When tetragonal Si$_5$C (I-4m2, no. 119) (under 10 GPa) is calculated with rSCAN, the electronic DOS in a window of about ±0.2 eV centered on the Fermi energy is 0.045 states/eV per atom.

When trigonal In$_2$Ga$_2$NSb$_3$ (P3m1, no. 156) is calculated with LAK, the electronic DOS in a window of about ±0.2 eV centered on the Fermi energy is 0.131 states/eV per atom.

When VMoGe4 (C2/m) is calculated with GGA-PBEsol, the electronic DOS in a window of about ±0.2 eV centered on the Fermi energy is 0.399 states/eV per atom, the G$_{Hill}$ is 128.7 GPa, the polycrystalline Young's modulus (Hill) is 305.7 GPa, the unscreened plasma energy averaged over polarisation directions is 3.487 eV, the direction-averaged ρλ is 17.23 10⁻¹⁶ Ω m² and the isotropic Poisson ratio (VRH) is 0.188.

When tetragonal NbPd$_2$Al (P4/mmm, no. 123) (under 2 GPa) is calculated with HISS, the electronic DOS in a window of about ±0.2 eV centered on the Fermi energy is 0.437 states/eV per atom and the ⟨v$_F$⟩ is 6.092 10⁵ m/s.